DFT results

clean (0001) surface of ruthenium, band of the C-H stretch of CH3 bonded to N (the 2nd highest in wavenumber of 5 such; 4 modes per cell) at the reacting site after the step Hf(NMe2)4 → Hf(NMe2)3* + NMe2*, simulation cell of 1.0 nm² by r2SCAN+rVV10 (remark: such values missed their lab check in r2SCAN+rVV10; the product may have lower forms) → harmonic wavenumber (intensity-weighted mean) 2961 cm-1, anharmonic wavenumber (Morse estimate) 2823 cm-1, harmonic wavenumber with D in place of H 2175 cm-1
bare Si(100) slab with p(2×2) dimer buckling, C atom (in CH3Cl2Si; bonded to 3 H and Si) of reacted SiMeCl3 (split into CH3Cl2Si (on Si) and Cl (on Si)), θ = 0.85 nm⁻² by PBEsol ΔSCF on r2SCAN+rVV10 geometries (remark: its lab check passed, but had no case like this; other products may be lower) → core-level C 1s binding energy (from the vacuum level of the adsorbate-free surface, calibrated to one measured line) 289.40 eV
the reaction Al(CH3)Br* → AlBr* + CH3* on W(110) by harmonic transition-state theory on r2SCAN+rVV10//rev-vdW-DF2 (remark: the same calculation in rev-vdW-DF2 missed its lab check on barriers; a bond is so stretched that an adsorbate may be little more than its pieces; the barrier may be far too high, as the path may not begin at the reactant's lowest pose; no saddle, as the path falls straight to the products) → log10 of the forward rate constant in s⁻¹ (200 °C) 7.4, log10 of the forward rate constant in s⁻¹ (300 °C) 8.2, log10 of the forward rate constant in s⁻¹ (400 °C) 8.7
Al [Fm-3m, no. 225] by TASK (remark: not checked against measurements) → Fermi surface area summed over both spins 50.5 Å⁻², mean Fermi velocity 18.4 ×10⁵ m/s, density of states at the Fermi level 0.278 states/(eV atom)
Ti at the Σ5 (210)[001] symmetric tilt grain boundary in fcc Cu, taking the place of copper atoms, 3.5 solute atoms per square nanometre by LAK + Landauer transport (remark: the same calculation in r2SCAN missed its lab check on pure metals' clean boundaries; the solute changed the boundary's structure; may not be converged) → specific resistance added to the clean boundary's 0.346 fΩ m², specific resistance 0.491 fΩ m², mean electron reflection probability 36.2 %, Landauer conductance per area 0.7367 ×10¹⁵ S/m²
Ni(tmeda)Cl2 adsorbed on Si-terminated NiSi2(111), tmeda: tetramethylethylenediamine by optB88-vdW//rev-vdW-DF2 (remark: the same calculation in rev-vdW-DF2 missed its lab check; some starts fell apart, so it may be short-lived) → adsorption energy (negative if bound) -1.75 eV, formation energy (against Ni(s), CH4(g), NH3(g), HCl(g) and H2(g)) 3.13 eV
aqueous [Ga(CH3N5)(OH)(H2O)4]²⁺, octahedral, singlet, ligand bound by 1 ring N, protonated at ring N; ligand, in any protonation state: 5-aminotetrazolate by B3LYP-D4/C-PCM with no outer waters → O-H bond length of the most positive H 0.973 Å, zero-point energy 471.9 kJ/mol, coordination number of Ga 6
A15 Mo3Ir, r2SCAN-optimized geometry by LAK (remark: the lattice has imaginary phonons at 295 K in one or more functionals) → product ρλ of resistivity and mean free path (constant mean free path) 10.1 ×10⁻¹⁶ Ω m²
amorphous Ga-Zn oxide (Ga:Zn = 5:1), Ga atom (neighbours O at 1.83, 1.86, 1.87, 1.94 and 2.13 Å; nearest metal Ga at 2.91 Å; 5.11 Å from the defect) at an O vacancy (charge +1; the missing O was bonded to 3 Ga; nearest metals Ga at 1.9 Å, Ga at 2.1 Å, Ga at 2.4 Å, Ga at 2.4 Å and Ga at 3.2 Å) by LAK on r2SCAN geometries (remark: a learned potential made the glass; this form is never the stable one in HSE06) → net s spin on the atom (in its PAW sphere) 0.002 electrons, net p spin on the atom (in its PAW sphere) 0.001 electrons, net d spin on the atom (in its PAW sphere) 0.001 electrons
α-cristobalite SiO2(101) with 4.9 single silanols per nm², surface O atom (bonded to Si, and to Mo of the adsorbate; 0.4 Å below the adsorbate-free surface's top heavy atom) beside the adsorbed product of the step O-Mo(NtBu)2(NMe2)* → O-Mo(NtBu)(NMe2)(NH)* + Me2C=CH2 (earlier: Mo(NtBu)2(NMe2)2 binds at O-H and loses NMe2 as HNMe2), coverage 0.61 per nm² by r2SCAN on r2SCAN+rVV10 geometries (remark: the product may have lower forms) → Bader charge of O (ground state) -1.42 e, Bader charge of O (with the core hole, counting its charge) -0.84 e
gas-phase dissociative electron attachment e⁻ + WO(NMe2)2 → W(NMe2)2 + O⁻ by r2SCAN-D4//ωB97X-D3(BJ) (remark: not checked against measurements; a ground state's spin is unsure) → thermochemical threshold energy at 0 K 6.79 eV
organosilicate glass (SiCOH) with one methyl group to each Si (modelled as Si22C22O33H66), reaction Si-O + NH3 → Si-NH2 + H-O of one molecule with one Si-O bond, at one 1.63 Å bond picked as typical, with the attacked Si bonded to 3 O and 1 C, and the leaving O to 2 Si at an angle of 148° to the bond by transition-state theory on r2SCAN+rVV10 (remark: not checked against measurements; the glass is a bond-switching model; may be several orders of magnitude too high; no tunnelling or back reaction) → log10 of the rate constant in s⁻¹ (once the molecule is beside the bond, 25 °C) -15.9, log10 of the rate per bond in s⁻¹ (in equilibrium with the gas at 1 bar, 25 °C) -22.6
clean (110) surface of molybdenum, C atom (bonded to 3 H and C; one of 2 alike) of intact adsorbed SiMe3(NEt2), θ = 0.89 nm⁻² by r2SCAN on r2SCAN+rVV10 geometries (remark: the hole is probably overscreened in this small cell; a charge-transfer final state, so the main line may lie higher) → Bader charge of C (with the core hole, counting its charge) -1.09 e, adsorbate's gain of Bader electrons with the core hole (which overstates the charge transfer) 0.44
Sr3Tl5 [Cmcm, no. 63], r2SCAN-relaxed structure, b < a < c by PBEsol + Boltzmann transport with a constant mean free path (remark: the same calculation in r2SCAN missed its lab check; a component's sign depends on the scattering that is assumed) → ordinary weak-field Hall coefficient at 295 K (negative if electron-like) (field along a) -2.57 ×10⁻¹⁰ m³/C, ordinary weak-field Hall coefficient at 295 K (negative if electron-like) (field along b) -3.51 ×10⁻¹⁰ m³/C, ordinary weak-field Hall coefficient at 295 K (negative if electron-like) (field along c) 2.15 ×10⁻¹⁰ m³/C, ordinary weak-field Hall coefficient at 295 K (negative if electron-like) (averaged over directions) -1.31 ×10⁻¹⁰ m³/C
substitutional Ta on Al sites at the Σ3 (112)[1-10] STGB in CsCl-structured NiAl, segregant areal density 1.24 nm^-2 by LAK + Landauer transport (remark: the same calculation in r2SCAN missed its lab check on pure metals' clean boundaries; may not be converged) → specific resistance added to the clean boundary's 0.176 fΩ m², specific resistance 0.482 fΩ m², mean electron reflection probability 33.5 %, Landauer conductance per area 0.6949 ×10¹⁵ S/m²
Ge [Fd-3m], interstitial Cr at the intrinsic stacking fault on (111), charge +1 by r2SCAN (VASP) → magnetic moment of Cr (on the lowest site in the fault) 3.98 μB, magnetic moment of Cr (far from the fault) 3.86 μB
parallel-stacked heterobilayer of SnS2 on GaS sliding from the AbbA BcA to the AbbA CaB configuration, stacking listed bottom to top, anions in uppercase, layers strained to a common in-plane lattice constant by optB86b-vdW (remark: not checked against measurements) → lattice constant 3.628 Å, change in the electrostatic potential step (vacuum above minus below) 51.0 mV, switchable 2D polarization (half the magnitude of the change in the vertical dipole per area) 0.226 pC/m
InGaZnO4 [P2/m], Sb on Ga's site, Ga and Zn ordered in rows, charge +1, spin 1/2, about Cs symmetry, nucleus: In with 6 O at 2.15 to 2.27 Å, 3.78 Å from the atom with the most spin by hybrid DFT (HSE06) (remark: this charge is never the stable one; the isotropic part lacks core polarization) → isotropic ¹¹⁵In hyperfine coupling a 67.2 MHz, axial ¹¹⁵In hyperfine coupling b (A∥ = a + 2b) 2.44 MHz
Si-Si bond-breaking attack of OH⁻(aq) on the SiH2F-SiH3 cluster model of silicon, 3 additional explicit water molecules, 1 M etchant, associative mechanism by LC-ωPBE-D3(BJ)/SMD//B3LYP-D4 (remark: this method missed its lab check; rough, as its top isn't a saddle) → Gibbs energy barrier at 25 °C (largest rise from the reactants or any minimum reached first) 40.5 kJ/mol, log10 of the Eyring rate per bond in s⁻¹ (25 °C, 1 mol/L of etchant) 5.7
gas-phase reaction GeMe2F2 → GeMe2F + F by ωB97M-V//PBE0-D3(BJ) → bond dissociation enthalpy at 298 K 554.5 kJ/mol, Gibbs energy of reaction at 298 K and 1 bar 510 kJ/mol, Gibbs energy of reaction at 500 K and 1 bar 480 kJ/mol, Gibbs energy of reaction at 700 K and 1 bar 450 kJ/mol
pseudomorphic Co/Ni(111), 3 ML thick by r2SCAN+rVV10 → work function 5.27 eV, shortest distance from the first layer to substrate Ni 2.46 Å, Bader charge per atom of the first layer 0.06 e, magnitude of the top layer's Hirshfeld spin moment per atom 1.83 μB, top layer's d-band centre relative to the Fermi level -1.83 eV
indium gallium oxide (amorphous, 3 In per 1 Ga), O atom (bonded to 2 In and 1 Ga; to 3 In and 1 Ga without the defect; 2.32 Å from the defect) at an O vacancy (charge +2; the missing O was bonded to 1 In and 2 Ga; nearest metals Ga at 2.0 Å, Ga at 2.1 Å, In at 2.2 Å, Ga at 3.2 Å and In at 3.2 Å) by DFT (r2SCAN) (remark: not checked against measurements; a learned potential made the glass; without the cell's charged background, about 0.2 eV higher per unit of positive charge; with the core hole its sign may differ) → initial-state O 1s binding-energy shift (relative to its element's mean in the defect-free film) 0.09 eV, initial-state O 1s binding-energy shift (relative to the same atom without the defect) -0.37 eV
the gas-phase dissociative ionization e⁻ + LaCl3(PH3) → LaCl2(PH3) + Cl⁺ + 2 e⁻ by B2GP-PLYP-D3(BJ)//ωB97X-D3(BJ) (remark: not checked against measurements) → thermochemical threshold energy at 0 K 18.43 eV
Me2S2 adsorbed on hydroxylated α-Al2O3(0001), with 15.3 bridging OH per nm², molecular adsorption, coverage 0.73 nm⁻² by r2SCAN+rVV10 → shortest hydrogen bond (O-H···S, from the surface's H to the acceptor) 2.48 Å
wurtzite AlN with 25% Nd on the cation sublattice, zero pressure, one Al36Nd12N48 SQS by hybrid DFT (HSE06) (remark: the same calculation in r2SCAN+rVV10 missed its lab check) → optical permittivity perpendicular to c 5.15, optical permittivity along c 5.20
surface reaction CHCHCHCCH_ads → CHCHCH_ads + CHC_ads on RuAl(100), Al termination by harmonic transition-state theory on rev-vdW-DF2 (remark: this method missed its lab check on barriers) → log10 of the forward rate constant in s⁻¹ (200 °C) -1.1, log10 of the forward rate constant in s⁻¹ (300 °C) 1.5, log10 of the forward rate constant in s⁻¹ (400 °C) 3.3, log10 of the backward rate constant in s⁻¹ (300 °C, per site at unit coverages) 5.3
hydroxylated m-ZrO2(-111) with 4.5 × 10¹⁴ bridging OH/cm², reaction HfI4 → HfI3* + I*, supercell area of 1.33 nm² by rev-vdW-DF2//r2SCAN+rVV10 (remark: r2SCAN+rVV10 missed its lab check on barriers; includes a rearrangement of the surface) → activation barrier (from the adsorbed state) 0.42 eV
CH3F adsorbed on a bare TiN(100) slab, molecular adsorption, coverage 0.86 nm⁻² by vdW-DF2 (remark: the same calculation in r2SCAN+rVV10 missed its lab check; the program warned about an electronic state) → adsorption energy (negative if bound) -0.41 eV
gaseous SnMe2(iPr)⁺, singlet, cation of: isopropyldimethyltin by ωB97X-D3(BJ) → Hirshfeld charge on the Sn atom 0.82 e, Hirshfeld charge on each methyl ligand 0.03 e, Hirshfeld charge on the isopropyl ligand 0.12 e
α-SnO [P4/nmm], vacancy of O next to a vacancy of Sn, charge 0, atom: Sn with 4 O at 2.13 to 2.47 Å, 4.3 Å from the defect by r2SCAN ΔSCF (remark: such values missed their lab check, which had only other elements) → core-level Sn 3d binding-energy shift (relative to the perfect crystal) 0.12 eV, initial-state part of the Sn 3d shift (relative to the perfect crystal) 0.13 eV, final-state (screening) part of the Sn 3d shift (relative to the perfect crystal) -0.01 eV
cubic BAs [F-43m], interstitial Al, charge +1, no free-carrier scattering, 1e20 defects/cm³ by PBEsol (partly with r2SCAN force constants) + T-matrix and Boltzmann transport (remark: the same calculation in r2SCAN missed its lab check on dopants that give free carriers; rough, as its electronic state depends on the k-points; the force constants are rough) → mean phonon-defect scattering rate (1.5 THz) 0.51 ns⁻¹, mean phonon-defect scattering rate (2 THz) 1.9 ns⁻¹, mean phonon-defect scattering rate (3 THz) 17 ns⁻¹, mean phonon-defect scattering rate (4 THz) 99 ns⁻¹, mean phonon-defect scattering rate (6 THz) 120 ns⁻¹, mean phonon-defect scattering rate (8 THz) 69 ns⁻¹
single Ni adatom on clean tetragonal W2N(001) (β-Mo2N structure), unreacted adsorbed state by RPBE (remark: the same calculation in r2SCAN+rVV10 missed its lab check; rests on an intact structure that is metastable against reacting with the surface; the surface is metastable, as it has a lower form) → binding energy against the free atom (positive if bound) 3.91 eV